DFT results

At the PBEsol ΔSCF on r²SCAN+rVV10 geometries level, a surface Si atom (bonded to 3 N, and to Ru of the adsorbate; 0.2 Å below the adsorbate-free surface's top heavy atom) beside intact adsorbed Ru(EtCp)2 on beta-Si3N4 (0001) (clean surface) (adsorbed at a surface density of 0.67 × 10¹⁴ per cm²) (remark: its lab check passed, but had no case like this; the surface is metastable, as it has a lower form; partly dissociated, with a bond stretched by over 18%) shows a BE(Si 2p3/2) relative to E_vac of the surface prior to adsorption (single-line experimental calibration) of 106.30 eV and a XPS chemical shift of Si 2p3/2 from the substrate component of -0.43 eV.